Computed values

Crystal; System; Method; Result
formation of CoH3(PF3)3 from CoH(PF3)3 and H2 by gas-phase oxidative addition; -; ωB97X-D3(BJ); "H-H distance (broken bond, in the product) 1.84 Å; H-H Mayer bond order (broken bond, in the product) 0.04; Co-H distance (new bond in the product) 1.46 Å; Co-H Mayer bond order (new bond in the product) 0.71; Hirshfeld charge on the Co in the product -0.23 e"
transition state of the gas-phase protolysis WH2Cp2 + CH3CH2OH → WH(CH3CH2O)Cp2 + H2; singlet-state reaction; ωB97X-D3(BJ); "H-H distance (forming bond) 0.98 Å; H-H Mayer bond order (forming bond) 0.56"
transition state of the gas-phase protolysis TaH3Cp2 + HCOOH → TaH2(HCOO)Cp2 + H2; singlet-state reaction; ωB97X-D3(BJ); "H-H distance (forming bond) 0.87 Å; H-H Mayer bond order (forming bond) 0.52"
intermediate complex in the gas-phase oxidative addition reaction of RhH(PF3)3 with H2 yielding RhH3(PF3)3; singlet state, after bond formation but before bond cleavage; ωB97X-D3(BJ); "H-H distance (bond that the reaction breaks) 0.86 Å; H-H Mayer bond order (bond that the reaction breaks) 0.66; Rh-H distance (bond that the reaction forms) 1.79 Å; Rh-H Mayer bond order (bond that the reaction forms) 0.34"